| Formula | Symmetry | System | Theory | Remark | Result |
|---|---|---|---|---|---|
| Ti4MoN5 | R-3m | -1% (0001) biaxial strain | DFT-PBE | - | a-axis length 2.966 angstrom; cell parameter along the c axis 37.70 angstrom; density 6.199 g/cm³; average nearest-neighbor distance 2.113 angstrom; shortest Ti nearest-neighbour distance 2.095 angstrom; longest Ti bond length in the first coordination shell 2.121 angstrom |
| In3GaAs4 | R3m | - | revTPSS | doubtful: it includes the strain energy of another functional's geometry | enthalpy of formation -0.19 eV atom⁻¹ |
| ZrMoP | P-62m | - | DFT-PBEsol | - | a-axis length 6.881 angstrom; cell parameter along the c axis 3.416 angstrom; density 7.756 g/cm³; average nearest-neighbor distance 2.564 angstrom |
| TiSiO4 | P-6m2 | ε_[11-20] = +0.5%, uniaxial | B3LYP | - | computed E_g (direct) 5.716 eV |
| Ni3PdGeSi3 | Pm | - | DFT-PBE | - | density of states N(E) averaged over approximately E_F ± 0.2 eV 0.278 states/eV per atom |
| SiGe | P-3m1 | - | Tersoff (force field) | - | average volume per atom 21.3 A^3/atom |
| GeC3Si6 | Cm | +1% (001) biaxial strain | GFN1-xTB (tight binding) | - | average volume per atom 15.6 A^3/atom |
| Zn3SSe2 | Imm2 | - | DFT (LDA) | - | electron band mass 0.11 m₀ |
| Zr7P4O8 | P-1 | ε_[010] = +0.5%, uniaxial | SevenNet-0 (machine-learned potential) | - | energy relative to the unstrained structure 0.071 meV/atom; uniaxial stress σ (positive in tension) 0.272 GPa |
| 1T-CrSe2 | - | +0.75% (0001) biaxial strain | DFT (LDA) | - | average volume per atom 18.8 A^3/atom |
| InGa2Bi3 | P3m1 | +0.8% (0001) biaxial strain | DFT-PBEsol | - | a-axis length 4.597 angstrom; cell parameter along the c axis 11.18 angstrom; density 7.150 g/cm³; average nearest-neighbor distance 2.773 angstrom; shortest Bi nearest-neighbour distance 2.740 angstrom; longest Bi bond length in the first coordination shell 2.904 angstrom |
| MgMnZnN3 | Cc | - | PET-OMat-S (machine-learned potential) | without LO-TO splitting | highest optical phonon frequency at Γ 766 cm-1 |